## ScF3 (R-3c, rhombohedral)
HSE06 hybrid DFT results
computed energy band gap: 8.65 eV

## Zr3S4Se2 (P3m1, trigonal)
DFT-LDA results
computed energy band gap: 0.25 eV